DFT results

When an O atom (bonded to 2 In and 2 Zn; to 2 In and 1 Zn without the defect; 3.57 Å from the defect) at an O vacancy (charge +2; the missing O was bonded to 1 In, 1 Ga and 1 Zn; nearest metals Ga at 2.1 Å, In at 2.4 Å, Zn at 2.4 Å, Zn at 2.8 Å and In at 3.2 Å) in amorphous InGaZnO4 of low density (5.24 g/cm³) is calculated with HSE06 on r2SCAN geometries (remark: such values missed their lab check; a learned potential made the glass), the ¹⁷O quadrupole coupling C_Q (eQV_zz/h) is 3.62 MHz.